Calculated properties

Zn(Me-amd)(C₂H₅) dissociation on Ni(111) (Zn(Me-amd)(C₂H₅)* → Zn(C₂H₅)* + Me-amd*), Me-amd: N,N'-dimethylacetamidinate by harmonic transition-state theory on optB88-vdW//rev-vdW-DF2 (remark: the same calculation in rev-vdW-DF2 missed its lab check on barriers; no saddle was found on the path) → log10 of the backward rate constant in s⁻¹ (300 °C, per site at unit coverages) 9.1, log10 of the reaction probability per collision from the gas (300 °C) 0.0
the reaction BH2OC(CF3)(CHC(CF3)(O))* → hfac* + BH2* on Rh(100), hfac: hexafluoroacetylacetonate by harmonic transition-state theory on RPBE//rev-vdW-DF2 → log10 of the backward rate constant in s⁻¹ (300 °C, per site at unit coverages) 0.4, log10 of the reaction probability per collision from the gas (300 °C) -7.1
dissociation of adsorbed Hf(NH₃)I₂ into adsorbed Hf(NH₃)I and I on the Hf/N-terminated HfN(100) surface by harmonic transition-state theory on r²SCAN+rVV10//rev-vdW-DF2 (remark: the same calculation in rev-vdW-DF2 missed its lab check on barriers; a lower minimum than the products' lies just after the saddle) → log10 of the backward rate constant in s⁻¹ (300 °C, per site at unit coverages) 10.9
NiCl₂* → NiCl* + Cl* on Al-precovered Al/Ni-terminated NiAl(110) (12.8 Al/nm²), 0.94 nm² cell by harmonic transition-state theory on r²SCAN+rVV10//rev-vdW-DF2 (remark: the same calculation in rev-vdW-DF2 missed its lab check on clean surfaces' barriers; the surface itself rearranges) → log10 of the backward rate constant in s⁻¹ (300 °C, per site at unit coverages) 8.4
the reaction Si3H8* + Cl* → SiH3SiH2SiH2* + HCl* on Ru/Si-terminated CsCl-type RuSi(110) precovered with 7.2 Cl per nm², 0.97 nm² cell by harmonic transition-state theory on RPBE//rev-vdW-DF2 (remark: an adsorbed state may be short-lived; the surface itself rearranges; the layer rearranges into a higher form than its reference, and a lower one may exist; the barrier may be too high, as the path starts above the reactants' lowest state; the barrier may be too low, as DFT didn't follow the whole path) → log10 of the backward rate constant in s⁻¹ (300 °C, per site at unit coverages) 4.6
elementary step SiH₃CH₃* → SiH₂CH₃* + H* on the Rh-precovered (20.2 per nm²) Si-terminated RhSi(011) surface of MnP type, axes b < a < c, 1.58 nm² cell by harmonic transition-state theory on RPBE//rev-vdW-DF2 (remark: the saddle has no imaginary mode on a rigid slab; the saddle is mainly another motion than the bond's breaking; further bonds break past the saddle) → log10 of the backward rate constant in s⁻¹ (300 °C, per site at unit coverages) -4.9, log10 of the reaction probability per collision from the gas (300 °C) 0.0
reaction Ru(cod)(CO)3* + O* → Ru(cyclo[CCH2CH2CHCHCH2CH2CH])(CO)3* + OH* on Ru(0001), cod: 1,5-cyclooctadiene by harmonic transition-state theory on rev-vdW-DF2 (remark: this method missed its lab check on barriers; a ligand is bound by another atom than usual; an adsorbate's ring lies on the surface, and has nearly left its metal; only an estimate, as no saddle converged) → log10 of the backward rate constant in s⁻¹ (300 °C, per site at unit coverages) -1.8
reaction AlH2(Cp)* → AlH2* + (Cp)* on Al-terminated Ni2Al3(10-11) by harmonic transition-state theory on RPBE//rev-vdW-DF2 (remark: an earlier saddle may be higher; no saddle was found on the path) → log10 of the backward rate constant in s⁻¹ (300 °C, per site at unit coverages) 6.2, log10 of the reaction probability per collision from the gas (300 °C) 0.0
NiCl₂* decomposition to NiCl* + Cl* over Ni/Si-terminated NiSi(111) with 2.6 atoms/nm² of predeposited silicon, 1.16 nm² cell by harmonic transition-state theory on r²SCAN+rVV10//rev-vdW-DF2 (remark: the same calculation in rev-vdW-DF2 missed its lab check on clean surfaces' barriers) → log10 of the backward rate constant in s⁻¹ (300 °C, per site at unit coverages) 4.9, log10 of the reaction probability per collision from the gas (300 °C) 0.0
the reaction Sc(cyclo[C(CH2)CHCHCHCH])(MeCp)2* → Sc(MeCp)2* + cyclo[C(CH2)CHCHCHCH]* on Al/Sc-terminated Al3Sc(111) by harmonic transition-state theory on rev-vdW-DF2 (remark: this method missed its lab check on barriers; the surface itself rearranges) → log10 of the backward rate constant in s⁻¹ (300 °C, per site at unit coverages) 6.4
reaction Cu(P(CH3)3)(Cp)* → Cu(P(CH3)3)* + (Cp)* on Al/Cu-terminated θ-CuAl2(101) by harmonic transition-state theory on r²SCAN+rVV10//rev-vdW-DF2 (remark: the same calculation in rev-vdW-DF2 missed its lab check on barriers; the saddle has no imaginary mode on a rigid slab) → log10 of the backward rate constant in s⁻¹ (300 °C, per site at unit coverages) 2.1, log10 of the reaction probability per collision from the gas (300 °C) 0.0
reaction MoO(Cp)* → Mo(Cp)* + O* on Mo(110) by harmonic transition-state theory on RPBE//rev-vdW-DF2 (remark: an adsorbate's ring lies on the surface, and has nearly left its metal; the barrier may be too low, as DFT didn't follow the whole path) → log10 of the backward rate constant in s⁻¹ (300 °C, per site at unit coverages) 5.9